DFT results

- B(OiPr)3 adsorbed on α-cristobalite SiO2(101) with 4.9 single silanols per nm², coverage 0.61 per nm², intact: HSE06-D3//r²SCAN+rVV10 (remark: the same calculation in r2SCAN+rVV10 missed its lab check) adsorption energy (negative if bound) -0.95 eV
- Co-doped polar orthorhombic ZrO2 (Pca2₁) with Co on 6.25% of cation sites and charge-compensating vacancies on 3.12% of O sites, 0 GPa, one Zr30Co2O62 quasirandom supercell, spatially uniform +P to −P switching, tetragonal pathway: HSE06 on r²SCAN+rVV10 geometries calculated band gap (at the transition state) 4.4 eV
- m-HfO2 (P21/c) with Si on 6.25% of cation sites, arranged so the dopants fill neighbouring cation planes in turn, the planes normal to the polar phase's b axis, σ = 0, Hf30Si2O64 supercell: r²SCAN+rVV10 effective coordination number of Si 4.9, mean bond length of Si 1.773 Å, effective coordination number of Hf 6.5, mean bond length of Hf 2.113 Å, effective coordination number of O 3.1, mean bond length of O 2.074 Å
- Nb at the [1-10] Σ19 (116) symmetric tilt grain boundary in bcc Mo, 1 solute atom per 0.61 nm²: RPBE (remark: the same calculation in r2SCAN missed its lab check) segregation energy from a substitutional site in bulk Mo (negative if bound) (most stable site) -0.35 eV
- amorphous Ga-Zn-O with Ga:Zn = 1:1, O atom (bonded to 2 Ga and 1 Zn; 2.71 Å from the defect) at interstitial H (charge -1; as H on metal; nearest metals Zn at 1.7 Å, Zn at 1.9 Å, Ga at 2.4 Å, Ga at 3.2 Å and Zn at 3.3 Å): DFT-r2SCAN (remark: such values missed their lab check; a learned potential made the glass; usually not the lowest form at this charge) quadrupole coupling C_Q of ¹⁷O 5.28 MHz, field-gradient asymmetry η 0.80
- cubic zirconium nitride (Fm-3m, no. 225), Zr-site Zn: DFT-r2SCAN (remark: not checked against measurements) solution energy (against bulk Zn and bulk Zr) 3.70 eV
- hydroxylated monoclinic HfO2(-111), with 2.3 terminal OH and 2.3 bridging OH per nm², recoil ejection of OH from the surface, kick along the outward normal to the group OH as a whole, which has 1 O-Hf bond to the surface and whose O lies 0.57 Å below the highest atom, 1.31 nm² cell at 0 K: RPBE on r²SCAN geometries (remark: not checked against measurements) frozen-atom removal energy (to take neutral OH far away with every atom frozen) 5.52 eV
- orthorhombic NiW3B3 (Cmcm, no. 63), r2SCAN-optimized geometry with lattice parameters a < b < c: LAK + Boltzmann transport with a constant mean free path (remark: not checked against measurements) transverse orbital magnetoresistance Δρ/ρ (averaged over three axes, with field times mean free path at 100 T nm) 1.5 %, transverse orbital magnetoresistance Δρ/ρ (averaged over three axes, with field times mean free path at 1000 T nm) 37 %, longitudinal orbital magnetoresistance Δρ/ρ (averaged over three axes, with field times mean free path at 100 T nm) 0.64 %, longitudinal orbital magnetoresistance Δρ/ρ (averaged over three axes, with field times mean free path at 1000 T nm) 14 %
- diamond cubic silicon (Fd-3m, no. 227), complex formed by a substitutional Sn atom and the Fe interstitial, charge +1, spin 3/2, about C2v symmetry, nucleus: Sn with 4 Si at 2.53 to 2.61 Å and 1 Fe at 2.76 Å, part of the defect, 2.76 Å from the atom with the most spin: DFT-HSE06 (remark: the isotropic part lacks core polarization) principal ¹¹⁹Sn hyperfine value (smallest in size) -6.05 MHz, principal ¹¹⁹Sn hyperfine value (middle in size) -18.9 MHz, principal ¹¹⁹Sn hyperfine value (largest in size) -83.6 MHz
- pristine surface of amorphous InGaZnO4, surface Zn atom (bonded to 3 O, and to N of the adsorbate; 1.5 Å below the adsorbate-free surface's top heavy atom) beside intact adsorbed Hf(NMe2)4, at a coverage of 0.86/nm²: HSE06 ΔSCF on r²SCAN+rVV10 geometries (remark: its lab check passed, but had no case like this; one small patch, and a learned potential made the glass; partly dissociated, with a bond stretched by over 18%; its calibration, in a metal, may not carry over) core-level Zn 2p3/2 binding energy (from the vacuum level of the adsorbate-free surface, calibrated to one measured line) 1027.61 eV
- cubic aluminum antimonide (F-43m, no. 216): PBEsol (partly with r²SCAN force constants) + Boltzmann transport (3- and 4-phonon and isotope scattering) (remark: only informally compared with measurements) lattice thermal conductivity at 300 K (free paths limited by boundaries to 20 nm) 5.00 W/(m K), lattice thermal conductivity at 300 K (free paths limited by boundaries to 100 nm) 12.1 W/(m K), lattice thermal conductivity at 300 K (free paths limited by boundaries to 1000 nm) 25.8 W/(m K)
- pseudomorphic Rh on Pd(110): DFT-PBEsol (remark: the same calculation in r2SCAN+rVV10 missed its lab check on wetting) energy per atom to add monolayer 1 from the unstrained bulk metal (negative if it wets) 0.67 eV, energy per atom to add monolayer 2 from the unstrained bulk metal 0.00 eV, energy per atom to add monolayer 3 from the unstrained bulk metal 0.03 eV, change in surface energy from the first monolayer, against the bulk metal 1.01 J/m², binding energy per atom of the first monolayer against free atoms (positive if bound) 6.01 eV, energy per atom to bury the first monolayer under the substrate's top layer -0.36 eV
- a parallel bilayer of MoSe2 on WSe2 sliding from AbA BcB to AbA CaC stacking, sites lettered from the bottom, anions in capitals, strained to a common lattice: rev-vdW-DF2 (remark: not checked against measurements; sensitive to the choice of valence shells) interlayer binding energy (in AbA BcB stacking) 22.43 meV/Å², sliding barrier (out of AbA BcB stacking) 17.47 meV per unit cell, sliding barrier per area (out of AbA BcB stacking) 1.856 meV/Å², sliding barrier (out of AbA CaC stacking) 16.30 meV per unit cell, peak interlayer shear stress (out of AbA BcB stacking) 490 MPa
- 4H-silicon carbide, Fe interstitial, most stable configuration of each charge state: DFT-HSE06 (remark: not checked against measurements) change in formation energy at a hydrostatic volume change of -1.5% (charge +1, Fermi level at the valence band top) 205 meV, change in formation energy at a hydrostatic volume change of +1.5% (charge +1, Fermi level at the valence band top) -197 meV, change in formation energy at -2% biaxial strain in the (001) plane (charge +1, Fermi level at the valence band top) 649 meV, change in formation energy at +2% biaxial strain in the (001) plane (charge +1, Fermi level at the valence band top) -425 meV, change in formation energy at -1% strain under uniaxial stress along [100] (charge +1, Fermi level at the valence band top) 175 meV, change in formation energy at +1% strain under uniaxial stress along [100] (charge +1, Fermi level at the valence band top) -71 meV
- non-polar orthorhombic (Pbcn) Hf0.5Zr0.5O2 with Sn on 6.25% of the cation sites and uncompensated vacancies on 1.56% of the O sites, stress-free, one quasi-random Hf15Zr15Sn2O63 cell: DFT-PBEsol (remark: not checked against measurements) energy relative to the polar Pca21 phase 74.4 meV per formula unit
- CuAu-ordered Ga0.5Al0.5As, B interstitial, alloy with an ordered atomic arrangement: DD-RSH-CAM (remark: a lower state may be missing; this method missed its lab check) transition level above valence band (+1/-1) 1.35 eV, transition level below conduction band (+1/-1) 0.68 eV
- H3PO4-assisted hydrolysis of the Si–N bond in the silicon nitride cluster model Si(NH2)F2-N(SiH3)2 in aqueous solution, associative attack at 1 molar etchant, with 3 more water molecules included explicitly: ωB97M-V/SMD//B3LYP-D4 (remark: this method missed its lab check) Gibbs energy of the reactant complex relative to the separated reactants (25 °C) 42.2 kJ/mol, Gibbs energy of the first intermediate relative to the separated reactants (adduct, 25 °C) 11.6 kJ/mol, Gibbs energy of the second intermediate relative to the separated reactants (adduct, 25 °C) -15.7 kJ/mol, Gibbs energy of the third transition state relative to the separated reactants (Si-O forms, 25 °C) -0.9 kJ/mol, Gibbs energy of the third intermediate relative to the separated reactants (adduct, 25 °C) -29.3 kJ/mol, Gibbs energy of the fourth transition state relative to the separated reactants (Si-O breaks and H transfer, 25 °C) -0.9 kJ/mol
- amorphous Ga-Zn oxide (Ga:Zn = 2:1), Zn atom (bonded to 4 O at 1.91 to 2.02 Å), defect-free, quenched sample 2: LAK on r²SCAN geometries (remark: such values missed their lab check; a learned potential made the glass) quadrupole coupling C_Q of ⁶⁷Zn 21.5 MHz
- forward step Al(CH3CH(CH2)CH3)* → Al* + CH3CH(CH2)CH3* on the mixed Al/Rh-terminated RhAl(110) surface: harmonic transition-state theory on optB88-vdW//rev-vdW-DF2 (remark: the same calculation in rev-vdW-DF2 missed its lab check on barriers) log10 of the forward rate constant in s⁻¹ (200 °C) -2.3, log10 of the forward rate constant in s⁻¹ (300 °C) 0.2, log10 of the forward rate constant in s⁻¹ (400 °C) 2.0, log10 of the backward rate constant in s⁻¹ (300 °C, per site at unit coverages) 8.1
- Al/Sc-terminated Al3Sc(111) with one Al atom 2.5 Å below the surface replaced by Ga: r²SCAN+rVV10 on rescaled rev-vdW-DF2 geometries (remark: the same calculation in rev-vdW-DF2 missed its lab check on pure metals) substitution energy (Ga taken from gaseous GaH3 minus 3/2 H2, Al returned to solid Al) -1.69 eV, segregation energy (from the like site 4.9 Å deep, negative if this site is favored) -0.02 eV
- bare Ru(0001) surface, (cyclopentadienyl)tris(dimethylamido)hafnium adsorbed on a full inhibitor layer of acetic acid (bound by AcOH → C2H3O2* + ½ H2; 7.6 per nm²), 1.57 nm² supercell: r²SCAN+rVV10 shortest distance from the molecule's H to an inhibitor's H 2.24 Å, height of the precursor's Hf above the undisturbed layer's top heavy atom 4.4 Å, net Bader charge of the adsorbed molecule 0.01 e
- pristine TiN(100), reaction Mo(MeCp)(CO)2(NO) → O* + C8H7MoNO2* (Mo(MeCp)(CO)2(NO) = dicarbonyl(methylcyclopentadienyl)(nitrosyl)molybdenum) at a full inhibitor layer of bis(dimethylamino)dimethylsilane (bound by SiMe2(NMe2)2 → SiC4H12N* + C2H6N*; 1.1 per nm²), less one molecule per cell,, cell footprint 1.78 nm², gas pressure set to 10 Pa: transition-state theory on r²SCAN+rVV10 (remark: not checked against measurements; an unconfirmed saddle; its electronic state is in doubt; with estimated vibrations) Arrhenius activation energy of the reaction from the adsorbed state (250 °C) 0.50 eV, log10 of the prefactor of the reaction from the adsorbed state in s⁻¹ (250 °C) 13.1, log10 of the rate constant of the reaction from the adsorbed state in s⁻¹ (250 °C) 8.3, log10 of the reverse rate constant in s⁻¹ (250 °C) 3.8, log10 of the reaction probability per collision (250 °C) 0.0
- gold cluster (n = 6) on a bare TaN(100) substrate in the distorted cubic phase, most stable isomer lying flat on the surface: DFT-PBEsol (remark: the thin slab's layers came apart, and that gain counts as binding; a soft, vacancy-free slab, unlike the real crystal) shortest Au-Au distance within the cluster 2.77 Å, shortest distance to a surface Ta atom 2.61 Å, net Bader charge on the cluster -2.46 e, net Hirshfeld spin moment on the cluster 0.0 μB, adhesion energy against the free cluster frozen in this shape (positive if bound) 8.90 eV
- Mo(NH2)Cl(ad) → Mo(HCl)(NH)(ad) step on the Mo/N termination of β-Mo2N(001): harmonic transition-state theory on rev-vdW-DF2 (remark: this method missed its lab check on barriers) log10 of the backward rate constant in s⁻¹ (300 °C) 12.0
- Ca-doped polar orthorhombic Hf0.5Zr0.5O2 (Pca2₁) with Ca on 3.12% of cation sites and charge-compensating vacancies on 1.56% of O sites, (111) film, equibiaxial strain -3%, one SQS realization (Zr16Hf15CaO63), lowest unconstrained path found for polarization switching in 32 f.u.: DFT-PBEsol (remark: not checked against measurements) switching barrier 22.3 meV per formula unit
- dissociative electron attachment to gas-phase SbOBr yielding SbO⁻ + Br: r²SCAN-D4//ωB97X-D3(BJ) (remark: not checked against measurements) thermochemical threshold energy at 0 K 1.33 eV
- the gas-phase addition MoO2Br2 + SiH4 → Mo(SiH3O)(OH)Br2: ωB97X-D3(BJ) H-Si distance (broken bond, in the product) 4.84 Å, H-Si Mayer bond order (broken bond, in the product) 0.00, H-O distance (new bond in the product) 0.97 Å, H-O Mayer bond order (new bond in the product) 0.93, Si-O distance (new bond in the product) 1.67 Å, Si-O Mayer bond order (new bond in the product) 0.98
- bare TiN(100) vs. amorphous SiO2 (4.1 OH nm⁻²), initial uptake of tricarbonyl(trimethylenemethane)ruthenium after the inhibitor acetic acid (100 Pa; a layer with a one-molecule gap in each cell wherever it stays), precursor partial pressure 10 Pa: transition-state theory on optB88-vdW//r²SCAN+rVV10 (no better than guessing on published processes) (remark: r2SCAN+rVV10 missed its lab check on sticking probabilities; first steps on ideal surfaces, not a film's selectivity; one patch of a glass that a learned potential made; the limits are for a further step that takes 1 s or no time; the reference surface relaxed to a lower form; the slab has a lower form; this approach missed its lab check on selectivity; uptake on TiN(100) is rough) lower limit of log10 of the uptake rate on TiN(100) over that on SiO2 (150 °C) -3.2, upper limit of log10 of the uptake rate on TiN(100) over that on SiO2 (150 °C) 11.7
- hydrogenated amorphous silicon carbonitride (a-SiCN:H, 39 at.% H, Si36N22C28H54 cell), one CO molecule, transition-state structure in one cell's limiting constriction, whose centre lies 2 Å from the nearest atom of the undistorted network, shortest contact 2.14 Å from guest C to host H: r²SCAN+rVV10 (remark: the glass is a bond-switching model; for the intact gas, which may also react with the glass) harmonic wavenumber of the guest with the glass held still (highest mode) 2120 cm-1, harmonic wavenumber of the guest with the glass held still (2nd highest mode) 230 cm-1, harmonic wavenumber of the guest with the glass held still (3rd highest mode) 200 cm-1, harmonic wavenumber of the guest with the glass held still (4th highest mode) 200 cm-1, harmonic wavenumber of the guest with the glass held still (5th highest mode) 120 cm-1
- GaEt3 adsorbed on bare InP(110), molecularly adsorbed at 0.68 per nm²: ωB97M-V//r²SCAN+rVV10 (remark: the same calculation in r2SCAN+rVV10 missed its lab check) adsorption energy (negative if bound) -1.49 eV
- indium-doped TiO2 anatase (2 In in place of titanium and 1 vacant oxygen site in 16 formula units), lowest-energy ordering sampled, stress-free Pm structure: r²SCAN+rVV10 (remark: not checked against measurements) effective coordination number of In 5.2, largest displacement of In from its ideal site 0.14 Å, largest displacement of O from its ideal site 0.62 Å
- the gas-phase dissociative ionization e⁻ + ZrCl3(NHtBu) → ZrCl3 + NHtBu⁺ (rearranged) + 2 e⁻: r²SCAN-D4//ωB97X-D3(BJ) (remark: not checked against measurements) thermochemical threshold energy at 0 K 9.04 eV